First-principles data

ordered Ga₀.₅Al₀.₅P₀.₅Sb₀.₅ (space group No. 160), (112̄0)-oriented surface, 4.1-Å-thick slab; PBEsol; valence band maximum below the vacuum level 5.35 eV